Computed values

H2 adsorbed on bare Ru(0001), coverage 0.99 per nm², intact by r²SCAN+rVV10 (remark: partly dissociated, with a bond stretched by over 18%; at best metastable, as a reacted form is lower in r2SCAN+rVV10) → length of the shortest adsorbate-to-surface H-Ru bond 1.70 Å, largest change in hydrogen-hydrogen bond length on adsorption 0.202 Å